Simulation summary

2H-molybdenum disulfide, C_{S}-F_{S} complex, 2H polytype, at the measured lattice, charge 0, C3v symmetry, local vibrational mode: the highest of 2
functional: r²SCAN
harmonic isotope shift ν(¹³C) − ν(¹²C) for substitution of the defect C atom: -21.3 cm⁻¹

4H-silicon carbide (P6_3mc), N_{C}-O_{C} complex, 4H polytype, charge -1, C1 symmetry, local vibrational mode: the 2nd highest of 2, in a phonon gap
functional: r²SCAN
remark: its lab check passed, but had no case like this
harmonic wavenumber shift Δν on substituting ¹⁸O for ¹⁶O at the defect's oxygen site: -4.8 cm⁻¹
Δω_harm (¹⁴N → ¹⁵N at the defect N): -0.8 cm⁻¹

2H-WS2 (P63/mmc), N on S's site next to interstitial H, 2H polytype, at the measured lattice, charge 0, C3v symmetry, local vibrational mode: the 4th highest of 4, 2-fold degenerate
functional: r²SCAN
H→D isotope shift of the defect's harmonic vibrational frequency: -42.5 cm⁻¹
harmonic H/D frequency ratio with the defect's H replaced by D: 1.084
Δω_harm (¹⁴N → ¹⁵N at the defect N): -15.7 cm⁻¹

wurtzite gallium nitride (P6_3mc), B_{Ga}-In_{Ga} complex, charge +1, C1 symmetry, local vibrational mode: the highest of 9
functional: r²SCAN
harmonic vibrational frequency shift on substituting ¹⁰B for the defect's ¹¹B: 32.0 cm⁻¹
change in harmonic vibrational frequency upon ¹⁵N labeling of one ¹⁴N located 1.51 Å from the B of the defect: -6.0 cm⁻¹

wurtzite aluminum nitride, B_{Al}-N_{i} complex, charge +1, Cs symmetry, local vibrational mode: the 2nd highest of 2, mostly of atoms other than the defect's N and B, in a phonon gap
functional: r²SCAN
remark: its lab check passed, but had no case like this; the ground state's spin is unsure
harmonic vibrational frequency shift on substituting ¹⁰B for the defect's ¹¹B: 1.0 cm⁻¹

bixbyite In2O3 (Ia-3), Hf on In's site next to interstitial O, charge -1, C1 symmetry, local vibrational mode: the 2nd highest of 5
functional: r²SCAN
remark: its lab check passed, but had no case like this
harmonic wavenumber shift Δν on substituting ¹⁸O for ¹⁶O at the defect's oxygen site: -6.1 cm⁻¹

MgO (Fm-3m), B on Mg's site next to F on O's site, charge +2, Cs symmetry, local vibrational mode: the highest of 4
functional: r²SCAN
remark: its lab check passed, but had no case like this
harmonic vibrational frequency shift on substituting ¹⁰B for the defect's ¹¹B: 42.6 cm⁻¹
harmonic wavenumber shift Δν for ¹⁸O-for-¹⁶O substitution at one oxygen atom 1.40 Å from the defect's boron: -9.3 cm⁻¹

zinc-blende gallium antimonide (F-43m), H_{i}-H_{i} complex, charge 0, C1 but nearly Cs symmetry, local vibrational mode: the 2nd highest of 4, mainly a rattling of the whole H2 molecule
functional: r²SCAN
remark: less sure, as it changed much with one k-point
Δω_harm (H → D at both defect H atoms): -175.7 cm⁻¹
harmonic isotopic frequency ratio ω_H/ωD (D substituted at both H sites of the defect): 1.406

monoclinic zirconia, Al_{Zr}-N_{O} complex, charge +3, at a 3-fold site of O, C1 symmetry, local vibrational mode: the highest of 2, mainly a stretch of O-N
functional: r²SCAN
remark: its lab check passed, but had no case like this
Δω_harm (¹⁴N → ¹⁵N at the defect N): -23.5 cm⁻¹
harmonic wavenumber shift Δν for ¹⁸O-for-¹⁶O substitution at one oxygen atom 1.30 Å from the defect's nitrogen: -25.5 cm⁻¹

hexagonal lanthanum oxide, Si_{La}-H_{i} complex, charge +2, C1 but nearly Cs symmetry, local vibrational mode: the 6th highest of 7
functional: r²SCAN
remark: its lab check passed, but had no case like this; may depend on the cell's size and k-points
Δω_harm (²⁸Si→³⁰Si at defect Si): -7.0 cm⁻¹

ZB gallium arsenide, Ga_{As}-N_{As} complex, charge -2, Cs symmetry, local vibrational mode: the highest of 3
functional: r²SCAN
Δω_harm (¹⁴N → ¹⁵N at the defect N): -15.2 cm⁻¹

zinc-blende InP (F-43m), O on P's site next to interstitial H, charge +2, Cs symmetry, local vibrational mode: the 4th highest of 5, in a phonon gap
functional: r²SCAN
remark: its lab check passed, but had no case like this; the structure may be metastable in r2SCAN
harmonic wavenumber shift Δν on substituting ¹⁸O for ¹⁶O at the defect's oxygen site: -8.7 cm⁻¹